First-principles data

Compound  Space group  System  measured  Method  Remark  Result
(110)-oriented PbSn4Se5 surface  No. 139  6.0 Å slab  -  GGA-PBE  -  EA 3.32 eV
Sb2Se2Te  No. 166  freestanding sheet, 3 ML  -  r2SCAN+D4  -  EA 4.59 eV
Ta2O5  Cm  -  Ta2O5 (rhombic): density 8.2 g/cm³  r²SCAN  -  cell length a 12.67 Å; lattice constant b 7.003 Å; c lattice constant 7.166 Å; ρ 8.155 g/cm3; average nearest-neighbor distance ⟨dNN⟩ 1.939 Å; conventional unit cell angle β 121.9 °
YN  -  (001)-oriented slab, ~12 Å thick, outermost Y replaced by La  -  LDA (VWN)  -  calculated E_gap 0.00 eV
(10-10)-oriented WSiC2 surface  No. 186  5.4 Å slab  -  GGA-PBE  -  E_surf 1.72 J m⁻²
(100)-oriented Sr2TiSnO6 surface  No. 87  8.4 Å slab  -  GGA-PBEsol  -  ionisation energy 6.24 eV
In2TeSe  No. 31  freestanding sheet, 1-layer slab  -  r2SCAN+D3(BJ)  -  calculated E_gap 1.82 eV
(10-10)-oriented Na2Pt surface  No. 194  16.9 Å slab  -  GGA-PBEsol  doubtful  E_surf 0.43 J m⁻²
Sr2HfRuO6  No. 87  -  -  MACE-MPA-0 (machine-learned potential)  -  formation energy from the elements -2.73 eV per atom
RhCoAs  Pnma  (010) surface, 7.6 Å film  -  GGA-PBE  -  magnetic moment per atom 0.25 μB/atom
MoSSe  No. 186  phosphorus incorporated on the sulfur sublattice (P_S), 1/8 substitution  -  PBE+D3(BJ)  -  cell length a 3.225 Å; c lattice constant 12.15 Å; average distance from the impurity site to the 3 nearest atoms 2.404 Å; ΔV_atom/V_atom -1.113 %
MgZnO2  C2/m  (010) surface, 7.5 Å film  -  RPBE+D3  -  EA 3.66 eV